With DFT (PBEsol), we obtain for CaNiCu4 (space group P-6m2, #187) a formation energy of -0.12 eV per atom.
Calculations on NaAgHgSiSeTe3 (space group P1, #1) with r2SCAN meta-GGA yield a formation energy of -0.37 eV per atom.